Computed values

We ran PET-OMat-S (machine-learned potential) on PtAu5Cu6 (Immm) and found that its heat of formation is -0.09 eV/atom. We ran r2SCAN on CoNiGe2 (Pmn2_1) and found that its heat of formation is -0.20 eV/atom.